DFT results

HSE06 hybrid DFT predicts that the (10-10) face of hexagonal intermetallic CaPt2In (No. 194) (3.9 Å film) has a calculated band gap E_g of 0.00 eV.

r2SCAN meta-GGA predicts that LaCuZnGa2 (I-4m2) has a volume of 18.9 Å³/atom.

r2SCAN meta-GGA predicts that the (11-20) surface of LaLuO3 (P3m1) (5.6 Å film) has an ionisation energy of 4.12 eV.

HSE06 hybrid DFT predicts that the (111) surface of TiRh3 (Pm-3m) (11.0 Å film) has a calculated band gap E_g of 0.00 eV. In the lab, bulk TiRh3 (Pm-3m) shows a band gap of 0 eV (a metal, no gap).

DFT (PBEsol) gives the (100) face of tetragonal intermetallic IrCoNi2Al4 (No. 107) (4.0 Å film) a surface energy γ of 2.13 J/m2.

DFT-LDA gives a silver substitutional on palladium in monoclinic cesium palladium antimonide Cs2PdSb2 (No. 15) (1 in 6) (remark: doubtful: it includes the strain energy of another functional's geometry) a substitution energy of 0.94 eV.

DFT (PBEsol) gives tetragonal magnesium silver indium selenide Mg2AgInSe4 (No. 121) an orientationally averaged effective hole mass (harmonic average) of 0.325 m0, an arithmetic mean of the Voigt and Reuss shear moduli of 14.20 GPa, a Hill Young's modulus E_H of 38.95 GPa, an elastic stiffness coefficient c11 of 62.56 GPa, an elastic stiffness coefficient c12 of 46.31 GPa and an elastic stiffness coefficient c13 of 44.34 GPa.

r2SCAN meta-GGA predicts that the (100) face of tetragonal intermetallic SrPt2GaAl (No. 119) (6.3 Å film) has an average nearest-neighbor distance of 2.636 Å, a slab thickness d between the centres of the outermost atoms of 4.135 Å and a smallest interatomic separation of 2.458 Å.

PET-OMat-S (machine-learned potential) predicts that tetragonal intermetallic TaCo4Al5 (No. 123) has a volume of 12.6 Å³/atom.

HSEsol predicts that a strontium substitutional on calcium in α-ThSi2-type CaSi2 (1 in 18) has a density of states within about 0.4 eV of the Fermi energy of 0.235 states/eV per atom.

r2SCAN meta-GGA gives a zirconium substitutional on scandium (next to 5 As and 1 Te) in orthorhombic Sc4As3Te (No. 65) (1 in 16) a substitution energy of 0.77 eV.

DFT-LDA gives a sheet of HfPtSe2Te2 (Cm) (3 layers) (remark: doubtful) a work function Φ of 5.08 eV.

r²SCAN+D3(BJ)-ATM+SOC predicts that a neutral copper-site vacancy in tetragonal intermetallic Pt4PdCu4 (No. 139) (27-atom cell) has a density of states within about 0.4 eV of the Fermi energy of 0.741 states/eV per atom.

HSE06 hybrid DFT predicts that Na2RaSnSe4 (I-42m) has an orientationally averaged effective hole mass (harmonic average) of 1.043 m0.

r²SCAN+rVV10 gives the (11-20) face of rhombohedral intermetallic Li4SrBi2 (No. 166) (11.9 Å film) an ionisation energy of 4.08 eV.

DFT (PBEsol) predicts that a zinc substitutional on manganese (4-fold site) in tetragonal manganese nickel sulfide Mn5NiS8 (No. 119) (1 in 10) has a substitution energy of -0.26 eV.

rVV10 predicts that a bismuth substitutional on sulfur (site 3 of 4) in monoclinic hafnium zirconium tantalum sulfide HfZr2TaS8 (No. 12) (1 in 16) has a substitution energy of 3.17 eV.

DFT (PBEsol) gives a neutral potassium-site vacancy in cubic K2NiPbN6O12 (No. 202) (44-atom cell, from the pure elements) a formation enthalpy of 3.00 eV.

DFT (PBEsol) gives a neutral O vacancy (3-fold site) in PdAgO2 (C2/m) (24-atom cell) a calculated HOMO-LUMO gap of 0.126 eV.

PET-OMat-S (machine-learned potential) gives tetragonal intermetallic Co2PtRh12 (No. 87) a bulk modulus of 222 GPa.

MACE-MPA-0 (machine-learned potential) gives Ta2Co3Ni3Al4 (I4/mmm) an enthalpy of formation of -0.47 eV atom⁻¹.

N12 predicts that a ruthenium substitutional on silicon in chalcopyrite ZnSiP2 (No. 122) (10% Ru) has a calculated maximum gap around the Fermi energy of 0.739 eV and a calculated HOMO-LUMO gap of 0.739 eV. In the lab, undoped ZnSiP2 (chalcopyrite, I-42d) shows a band gap of 2.07 eV.

r2SCAN meta-GGA predicts that the (11-20) face of hexagonal intermetallic PtNi2Cu3 (No. 187) (3.9 Å film) has a density of states within about 0.2 eV of the Fermi energy of 0.685 states/eV per atom, a degree of spin polarisation around E_F of -46.25 % and a largest atomic spin magnetic moment of 0.888 μ_B.

PET-OMat-S (machine-learned potential) gives orthorhombic cesium arsenide Cs2As3 (No. 69) a volume of 42.2 Å³/atom.